First-principles data

Task: estimate the PBEsol + harmonic transition-state theory on rescaled r²SCAN geometries and vibrations result for P_i migration in Ti2AlC (#194) (fast-diffusion direction, parallel to the (001) plane) (remark: not checked against measurements; most of the impurity would be trapped at vacancies, so a measured diffusivity would be lower).
Answer: log10 diffusivity (m²/s, T = 100 °C) -11.1, log10 diffusivity (m²/s, T = 400 °C) -8.9, log10 diffusivity (m²/s, T = 800 °C) -7.9, diffusion activation energy Q (from the slope of the Arrhenius plot at 400 °C) 0.37 eV and log10 of the diffusion pre-exponential factor D0 (m²/s) at 400 °C -6.2

Task: estimate the PBEsol + harmonic transition-state theory on rescaled r²SCAN geometries and vibrations result for P_i migration in titanium disilicide (#63) (stable site: P in place of Si, Si pushed out, slowest path, the [010] direction) (remark: not checked against measurements; the lowest interstitial has a host atom off its site, which may take a high barrier to reach; in the undisturbed crystal it would dissolve less, bind to vacancies more strongly and perhaps move faster; one saddle of the network is mostly a move of host atoms, with an assumed prefactor; a lower path may have been missed; most of the impurity would be trapped at vacancies, so a measured diffusivity would be lower; reaching this path from the most stable site may cost more).
Answer: log10 diffusivity (m²/s, T = 100 °C) -25.2, log10 diffusivity (m²/s, T = 400 °C) -17.0, log10 diffusivity (m²/s, T = 800 °C) -13.2, diffusion activation energy Q (from the slope of the Arrhenius plot at 400 °C) 1.35 eV and log10 of the diffusion pre-exponential factor D0 (m²/s) at 400 °C -6.9

Task: estimate the RPBE + harmonic transition-state theory on rescaled r²SCAN geometries and vibrations result for an added carbon atom in amorphous Ta36Si14N50 (neglecting quantum-mechanical tunneling, mean for the set of cells) (remark: not checked against measurements; a cell of the glass isn't fully settled; the settled glass's own saddles weren't calculated, which makes the barrier unsure; a most stable site has a host atom moved to another place, and a lower one may have been missed; mostly host atoms move at a saddle, so the prefactor is poor; for H in metallic glasses such barriers are mostly above the measured ones; a learned potential made the glass; may be off by several orders of magnitude).
Answer: log₁₀[D(25 °C)/(m²/s)] -56.2, log₁₀[D(100 °C)/(m²/s)] -46.2 and log₁₀[D(400 °C)/(m²/s)] -28.7

Task: estimate the PBEsol + harmonic transition-state theory on rescaled r²SCAN geometries and vibrations result for O migration by the interstitial mechanism in Nb4N3 (I4/mmm) (at rest O takes a site of N and pushes that atom out, in the fastest direction, within the (001) plane) (remark: not checked against measurements; the lowest interstitial has a host atom off its site, which may take a high barrier to reach; in the undisturbed crystal it would dissolve less, bind to vacancies more strongly and perhaps move faster; one saddle of the network is mostly a move of host atoms, with an assumed prefactor; a lower path may have been missed; reaching this path from the most stable site may cost more).
Answer: log10 diffusivity (m²/s, T = 100 °C) -53.5, log10 diffusivity (m²/s, T = 400 °C) -32.5, log10 diffusivity (m²/s, T = 800 °C) -22.8, diffusion activation energy Q (from the slope of the Arrhenius plot at 400 °C) 3.48 eV and log10 of the diffusion pre-exponential factor D0 (m²/s) at 400 °C -6.5